DFT results

Calculations on Cs2O(0001) [R-3m]/MoSe2(0001) [P63/mmc] with r2SCAN+rVV10 with HSE06 band edges yield a valence band offset (Cs2O relative to MoSe2) of 0.518 eV and a conduction band offset (Cs2O relative to MoSe2) of 1.38 eV.
With r2SCAN+rVV10 with HSE06 band edges, we obtain for F-43m InP(110) on Fm-3m Cs2SnCl6(110) a valence band offset (InP relative to Cs2SnCl6) of 2.52 eV and a conduction band offset (InP relative to Cs2SnCl6) of -0.0145 eV.
With r2SCAN+rVV10 with HSE06 band edges, we obtain for TlAgTe(100) [Pnma]/CdAs2(100) [I4122] a valence band offset (TlAgTe relative to CdAs2) of -0.0218 eV and a conduction band offset (TlAgTe relative to CdAs2) of -0.0518 eV.
With r2SCAN+rVV10 with HSE06 band edges, we obtain for Fd-3m Si(111) on Pnma SrIn2O4(100) a valence band offset (Si relative to SrIn2O4) of 2.93 eV and a conduction band offset (Si relative to SrIn2O4) of 0.560 eV.
Calculations on InSb(110) [F-43m]/CuGaS2(110) [I-42d] with r2SCAN+rVV10 with HSE06 band edges yield a valence band offset (InSb relative to CuGaS2) of 0.775 eV and a conduction band offset (InSb relative to CuGaS2) of -1.32 eV.
Calculations on I41/amd TiO2(101) on R-3c Al6Ge5(10-11) with r2SCAN+rVV10 with HSE06 band edges yield a valence band offset (TiO2 relative to Al6Ge5) of -2.96 eV and a conduction band offset (TiO2 relative to Al6Ge5) of -0.174 eV.
With r2SCAN+rVV10 with HSE06 band edges, we obtain for Nd2O2S(0001) [P-3m1]/CuInSe2(101) [I-42d] (remark: 4f levels left out) a valence band offset (Nd2O2S relative to CuInSe2) of -0.967 eV and a conduction band offset (Nd2O2S relative to CuInSe2) of 2.18 eV.
With r2SCAN+rVV10 with HSE06 band edges, we obtain for BaZrO3(100) [Pm-3m]/GaP(110) [F-43m] a valence band offset (BaZrO3 relative to GaP) of -2.06 eV and a conduction band offset (BaZrO3 relative to GaP) of 0.410 eV.
Calculations on Ge2ON2(110) [Cmc21]/Ca3Ti2O7(110) [Cmc21] with r2SCAN+rVV10 with HSE06 band edges yield a valence band offset (Ge2ON2 relative to Ca3Ti2O7) of -0.0273 eV and a conduction band offset (Ge2ON2 relative to Ca3Ti2O7) of 0.399 eV.
Calculations on P63/mmc K3Sb(0001) on Pn-3m Cu2O(111) with r2SCAN+rVV10 with HSE06 band edges yield a valence band offset (K3Sb relative to Cu2O) of 0.141 eV and a conduction band offset (K3Sb relative to Cu2O) of -0.943 eV.
Calculations on CdS(0001)B [P63mc]/InAs(111)A [F-43m] with r2SCAN+rVV10 with HSE06 band edges yield a valence band offset (CdS relative to InAs) of -1.56 eV and a conduction band offset (CdS relative to InAs) of 0.342 eV.
Calculations on TaBO4(110) [I41/amd]/SnSe(010) [Cmcm] with r2SCAN+rVV10 with HSE06 band edges yield a valence band offset (TaBO4 relative to SnSe) of -4.74 eV and a conduction band offset (TaBO4 relative to SnSe) of 0.0629 eV.
With r2SCAN+rVV10 with HSE06 band edges, we obtain for SrO(100) [Fm-3m]/AgInSe2(101) [I-42d] a valence band offset (SrO relative to AgInSe2) of -0.775 eV and a conduction band offset (SrO relative to AgInSe2) of 3.12 eV.
With r2SCAN+rVV10 with HSE06 band edges, we obtain for Si(100) [Fd-3m]/BaO2(001) [I4/mmm] a valence band offset (Si relative to BaO2) of 3.66 eV and a conduction band offset (Si relative to BaO2) of 0.923 eV.
With r2SCAN+rVV10 with HSE06 band edges, we obtain for MgO(100) [Fm-3m]/TbNiSb(100) [F-43m] (remark: 4f levels left out) a valence band offset (MgO relative to TbNiSb) of -3.84 eV and a conduction band offset (MgO relative to TbNiSb) of 2.41 eV.
Calculations on As2O5(110) [P212121]/Al2O3(0001) [R-3c], fit 2 with r2SCAN+rVV10 with HSE06 band edges yield a valence band offset (As2O5 relative to Al2O3) of 0.0827 eV and a conduction band offset (As2O5 relative to Al2O3) of -4.32 eV.
With r2SCAN+rVV10 with HSE06 band edges, we obtain for MoS2(0001) [P63/mmc]/Cu2WS4(001) [I-42m] a valence band offset (MoS2 relative to Cu2WS4) of 0.649 eV and a conduction band offset (MoS2 relative to Cu2WS4) of -0.207 eV.
With r2SCAN+rVV10 with HSE06 band edges, we obtain for ZrO2(100) [P42/nmc]/LiBr(100) [Fm-3m] a valence band offset (ZrO2 relative to LiBr) of -0.855 eV and a conduction band offset (ZrO2 relative to LiBr) of -1.30 eV.
With r2SCAN+rVV10 with HSE06 band edges, we obtain for TlI(111) [Cmcm]/CdO(100) [Fm-3m] a valence band offset (TlI relative to CdO) of 0.630 eV and a conduction band offset (TlI relative to CdO) of 2.00 eV.
Calculations on Tl2PtCl6(111) [Fm-3m]/BeO(10-10) [P63mc] with r2SCAN+rVV10 with HSE06 band edges yield a valence band offset (Tl2PtCl6 relative to BeO) of 0.963 eV and a conduction band offset (Tl2PtCl6 relative to BeO) of -6.07 eV.
Calculations on Cmcm BaCu4S3(011) on P4/nmm LaOF(100) with r2SCAN+rVV10 with HSE06 band edges yield a valence band offset (BaCu4S3 relative to LaOF) of 3.10 eV and a conduction band offset (BaCu4S3 relative to LaOF) of -2.42 eV.
Calculations on LiBr(100) [Fm-3m]/MgS(100) [Fm-3m] with r2SCAN+rVV10 with HSE06 band edges yield a valence band offset (LiBr relative to MgS) of -1.01 eV and a conduction band offset (LiBr relative to MgS) of 1.29 eV.
Calculations on InVO4(011) [Cmcm]/Cu2O(111) [Pn-3m] with r2SCAN+rVV10 with HSE06 band edges yield a valence band offset (InVO4 relative to Cu2O) of -2.74 eV and a conduction band offset (InVO4 relative to Cu2O) of -0.0392 eV.
Calculations on Ca2SnO4(010) [Pbam]/Ba2ZnN2(110) [I4/mmm] with r2SCAN+rVV10 with HSE06 band edges yield a valence band offset (Ca2SnO4 relative to Ba2ZnN2) of -2.39 eV and a conduction band offset (Ca2SnO4 relative to Ba2ZnN2) of 0.900 eV.
Calculations on La2Hf2O7(110) [Fd-3m]/La2Zr2O7(110) [Fd-3m] with r2SCAN+rVV10 with HSE06 band edges yield a valence band offset (La2Hf2O7 relative to La2Zr2O7) of 0.102 eV and a conduction band offset (La2Hf2O7 relative to La2Zr2O7) of 0.459 eV.
Calculations on InSe(0001) [P63/mmc]/La2O3(0001) [P-3m1], fit 3 with r2SCAN+rVV10 with HSE06 band edges yield a valence band offset (InSe relative to La2O3) of 0.752 eV and a conduction band offset (InSe relative to La2O3) of -3.40 eV.
With r2SCAN+rVV10 with HSE06 band edges, we obtain for YSF(10-10) [P63/mmc]/Ge(100) [Fd-3m], fit 2 a valence band offset (YSF relative to Ge) of -2.07 eV and a conduction band offset (YSF relative to Ge) of 0.796 eV.
With r2SCAN+rVV10 with HSE06 band edges, we obtain for NdN(100) [Fm-3m]/BaSnO3(100) [Pm-3m] (remark: 4f levels left out) a valence band offset (NdN relative to BaSnO3) of 2.06 eV and a conduction band offset (NdN relative to BaSnO3) of -0.0262 eV.
With r2SCAN+rVV10 with HSE06 band edges, we obtain for Bi2GeO5(110) [Cmc21]/HfGeTe4(010) [Cmc21] a valence band offset (Bi2GeO5 relative to HfGeTe4) of -2.07 eV and a conduction band offset (Bi2GeO5 relative to HfGeTe4) of 0.814 eV.
With r2SCAN+rVV10 with HSE06 band edges, we obtain for ZnPtF6(01-12) [R-3]/AlN(11-20) [P63mc] a valence band offset (ZnPtF6 relative to AlN) of -1.53 eV and a conduction band offset (ZnPtF6 relative to AlN) of -2.90 eV.
Calculations on LuNbO4(010) [C2/c]/Lu2O3(100) [Ia-3] with r2SCAN+rVV10 with HSE06 band edges yield a valence band offset (LuNbO4 relative to Lu2O3) of -0.672 eV and a conduction band offset (LuNbO4 relative to Lu2O3) of -1.19 eV.
With r2SCAN+rVV10 with HSE06 band edges, we obtain for ScVO4(100) [I41/amd]/BaZnO2(10-10) [P3121] a valence band offset (ScVO4 relative to BaZnO2) of -1.65 eV and a conduction band offset (ScVO4 relative to BaZnO2) of -1.49 eV.